{"compound": "2H-SiC", "space_group": "P6₃mc", "system": "input structure: wurtzite (B4)", "method": "LAK", "remark": "doubtful: it includes the strain energy of another functional's geometry", "energy per atom referenced to the Cm structure [meV/atom]": -710.9}
{"compound": "ordered Si₀.₅Ge₀.₅", "space_group": "P6₃/mmc", "method": "GGA-PBE", "remark": "doubtful: it includes the strain energy of another functional's geometry", "energy per atom referenced to the Cm structure [meV/atom]": 357.8}